{"compound": "AgFe2S3", "space_group": "P2_1/c", "method": "HISS", "magnetic moment [μB per atom]": 1.00}
{"compound": "Ga2Co2Sr", "space_group": "I4/mmm", "system": "(100) face, 8.3-Å-thick slab", "method": "mBEEF", "magnetic moment [μB per atom]": 0.49}
{"compound": "Cu2Pt2Co", "space_group": "R3m", "method": "HSE06", "magnetic moment [μB per atom]": 0.46}
{"compound": "Zn4CrHf7N4", "space_group": "Cm", "method": "PBEsol", "magnetic moment [μB per atom]": 0.06}
{"compound": "Al4Pd3Mn", "space_group": "P4/mmm", "system": "(110) face, 4.2-Å-thick slab", "method": "r2SCAN+SOC", "magnetic moment [μB per atom]": 0.47}
{"compound": "InTi3", "space_group": "Fm-3m", "method": "HISS", "magnetic moment [μB per atom]": 0.56}
{"compound": "SmTl3", "space_group": "Pm-3m", "method": "PBEsol", "magnetic moment [μB per atom]": 1.51}
{"compound": "Ru3Sr2O8", "space_group": "C2/m", "system": "(110) face, 10.8-Å-thick slab", "method": "r2SCAN", "magnetic moment [μB per atom]": 0.31}
{"compound": "Ru2Mo", "system": "(0001)-oriented slab, ~13 Å thick, outermost Ru replaced by Fe", "method": "HSE06", "magnetic moment [μB per atom]": 1.05}
{"compound": "MnPt2Al", "space_group": "P4/mmm", "system": "(110) surface, 16.1 Å film", "method": "PBEsol", "remark": "not the ground state", "magnetic moment [μB per atom]": 1.05}
{"compound": "Al2MnV", "space_group": "F-43m", "system": "(110) face, 16.6-Å-thick slab", "method": "r2SCAN", "remark": "doubtful", "magnetic moment [μB per atom]": 0.14}
{"compound": "InNi2Co2Sb", "space_group": "P-6m2", "system": "(11-20) face, 8.5-Å-thick slab", "method": "PBEsol", "remark": "not the ground state", "magnetic moment [μB per atom]": 0.49}
{"compound": "karelianite (vanadium sesquioxide)", "method": "vdW-DF-cx", "magnetic moment [μB per atom]": 0.50}
{"compound": "Ni3Pt", "space_group": "P63/mmc", "method": "WC", "magnetic moment [μB per atom]": 0.60, "expt.": "Ni0.75Pt0.25 (alloy): saturation moment per atom 0.44 μB"}
{"compound": "RhCo3Ni2", "space_group": "Pm", "method": "HSE06", "magnetic moment [μB per atom]": 1.46}
{"compound": "orthorhombic perovskite RhSmO3", "system": "(001) face, 5.3-Å-thick slab", "method": "PBEsol", "magnetic moment [μB per atom]": 1.00}
{"compound": "Ga6NiCo5", "space_group": "Cmmm", "system": "(010) face, 18.1-Å-thick slab", "method": "PBEsol", "magnetic moment [μB per atom]": 0.04}
{"compound": "AgP2VS6", "space_group": "P2/c", "method": "rVV10", "remark": "not the ground state", "magnetic moment [μB per atom]": 0.20}
{"compound": "Hf3ZrFe4", "space_group": "P4/mmm", "system": "(110) surface, 8.8 Å film", "method": "PBEsol", "magnetic moment [μB per atom]": 0.24}
{"compound": "Al2Co3Ti2", "space_group": "R3m", "system": "(11-20) face, 5.5-Å-thick slab", "method": "PBEsol", "magnetic moment [μB per atom]": 0.12}
{"compound": "Cu4Pt", "system": "(001)-oriented slab, ~7 Å thick, outermost Cu replaced by Co", "method": "PBEsol", "magnetic moment [μB per atom]": 0.80}
{"compound": "MnCrSe4", "space_group": "P2/m", "method": "r2SCAN+rVV10", "magnetic moment [μB per atom]": 0.89}
{"compound": "AgNi3C", "space_group": "Pm-3m", "method": "r2SCAN", "magnetic moment [μB per atom]": 0.19}
{"compound": "Cs2MoOF5", "system": "(100) film, about 10 Å thick ({110} on the underlying cubic axes), with Cl for the outermost F", "method": "r2SCAN", "magnetic moment [μB per atom]": 0.11}
{"compound": "FePdOTe", "space_group": "P4/nmm", "system": "(101) face, 3.5-Å-thick slab", "method": "HSE06", "remark": "doubtful: the cells may differ in a second way, such as a distortion that only some of them made, so their differences needn't come from the stated change", "magnetic moment [μB per atom]": 0.93}
{"compound": "MnNi3", "space_group": "P63/mmc", "system": "(0001) surface, 6.1 Å film", "method": "r2SCAN", "magnetic moment [μB per atom]": 1.56}
{"compound": "Pd4Mn", "space_group": "I4/m", "system": "(110) face, 8.6-Å-thick slab", "method": "HSE06", "remark": "not the ground state", "magnetic moment [μB per atom]": 1.08}
{"compound": "AlFe3Ge", "system": "(10-11)-oriented slab, about 8 Å thick, orientation given in the ordered crystal's axes, with gallium in place of the outermost aluminum", "method": "r2SCAN", "magnetic moment [μB per atom]": 1.41}
{"compound": "MnK2Cl4Br2", "space_group": "I4/mmm", "system": "(101) face, 17.0-Å-thick slab", "method": "HSE06", "magnetic moment [μB per atom]": 0.33}
{"compound": "VZr2Te6", "space_group": "C2/m", "method": "v2-sregTM", "magnetic moment [μB per atom]": 0.18}
{"compound": "Ga2V2O7", "space_group": "C2/m", "system": "(010) surface, 12.8 Å film", "method": "HSE06", "magnetic moment [μB per atom]": 0.18}
{"compound": "PuSbTe", "space_group": "P4/nmm", "method": "HSE06", "magnetic moment [μB per atom]": 1.63}